First-principles data

tetragonal W4Mo3 (I4/mmm); EAM (force field); C44: 136.3 GPa; Poisson's ratio νH in the Hill approximation: 0.291; longitudinal wave speed cL in a polycrystal: 5.586 km/s; polycrystalline transverse sound velocity: 3.033 km/s; Debye temperature from elastic constants: 401.1 K
tetragonal ScZr4TiGe4 (P4/m); SevenNet-l3i5 (machine-learned potential); C44: 51.54 GPa; Poisson's ratio νH in the Hill approximation: 0.333; longitudinal wave speed cL in a polycrystal: 5.352 km/s; polycrystalline transverse sound velocity: 2.680 km/s; Debye temperature from elastic constants: 333.6 K
hexagonal Mn2Fe3Ge (P63/mmc); PET-OMat-S (machine-learned potential); C44: 28.34 GPa; Poisson's ratio νH in the Hill approximation: 0.390; longitudinal wave speed cL in a polycrystal: 5.722 km/s; polycrystalline transverse sound velocity: 2.433 km/s; Debye temperature from elastic constants: 349.4 K
tetragonal MgCdRh8Zn4Ge2 (I4/mmm); SevenNet-l3i5 (machine-learned potential); C44: 70.06 GPa; Poisson's ratio νH in the Hill approximation: 0.396; longitudinal wave speed cL in a polycrystal: 4.809 km/s; polycrystalline transverse sound velocity: 1.996 km/s; Debye temperature from elastic constants: 276.6 K
tetragonal MnIr5Al4 (P4/mmm); MACE-MPA-0 (machine-learned potential); C44: 136.5 GPa; Poisson's ratio νH in the Hill approximation: 0.313; longitudinal wave speed cL in a polycrystal: 5.458 km/s; polycrystalline transverse sound velocity: 2.848 km/s; Debye temperature from elastic constants: 396.2 K
rhombohedral Ga3Se3S (R-3m); SevenNet-0 (machine-learned potential); C44: 13.44 GPa; Poisson's ratio νH in the Hill approximation: 0.387; longitudinal wave speed cL in a polycrystal: 3.728 km/s; polycrystalline transverse sound velocity: 1.600 km/s; Debye temperature from elastic constants: 190.7 K
RbLiIrF6 (P312); GGA-PBEsol; C44: 12.98 GPa; maximum local spin moment: 0.557 Bohr magnetons; Poisson's ratio νH in the Hill approximation: 0.330; longitudinal wave speed cL in a polycrystal: 2.993 km/s; polycrystalline transverse sound velocity: 1.508 km/s; Debye temperature from elastic constants: 197.6 K
BeTiIrAl (F-43m); r²SCAN; C44: 139.1 GPa; Poisson's ratio νH in the Hill approximation: 0.319; longitudinal wave speed cL in a polycrystal: 5.864 km/s; polycrystalline transverse sound velocity: 3.024 km/s; Debye temperature from elastic constants: 425.6 K